With RPBE//rev-vdW-DF2, we obtain for SiOH/Ru(0001) (remark: the same calculation in rev-vdW-DF2 missed its lab check) an E_form (ref. H₂O(g), SiH₄(g), H₂(g)) of -1.96 eV.